Computed values

Task: estimate the DFT-r2SCAN result for α-tin tungstate.
Answer: Sn 5s orbital occupancy per atom 1.7, centre of gravity of the occupied Sn 5s states with respect to the top of the valence band -3.61 eV, Sn 5p orbital occupancy per atom 1.0, centre of gravity of the occupied Sn 5p states with respect to the top of the valence band -3.47 eV, W 5d orbital occupancy per atom 3.1 and centre of gravity of the occupied W 5d states with respect to the top of the valence band -5.66 eV

Q: What does r²SCAN+rVV10 give for Th6Sb3AsP2 (C2/m)?
A: The Th 6d orbital occupancy per atom is 2.7, the Th 5f orbital occupancy per atom is 0.5, the occupied Th 5f band centre relative to E$_F$ is -1.86 eV, the Sb 5s orbital occupancy per atom is 1.4, the occupied Sb 5s band centre relative to E$_F$ is -9.43 eV and the Sb 5p orbital occupancy per atom is 3.6.